RbBiF4 (R-3m)
functional: r²SCAN
volume per atom: 18.3 Å3/atom

Heusler Ni2ScIn
functional: PBE
volume per atom: 15.5 Å3/atom

PtPdSi2 (Pmn21), at 6 GPa
functional: MACE-MPA-0 (machine-learned potential)
volume per atom: 14.5 Å3/atom

Mg3Zn5O8 (Cm), -2.25% biaxial strain in the (100) plane
functional: PET-MAD-S 1.6+D3(BJ) (machine-learned potential)
volume per atom: 11.4 Å3/atom